Simulation summary

La2Pt3Au4 in Fmmm; r2SCAN meta-GGA; mean Bader basin volume (La): 19.4 Å³; mean Bader basin volume (Pt): 19.0 Å³; mean Bader basin volume (Au): 21.2 Å³
ReOF4 in C2/c; r2SCAN+rVV10; mean Bader basin volume (Re): 9.8 Å³; mean Bader basin volume (O): 15.7 Å³; mean Bader basin volume (F): 13.9 Å³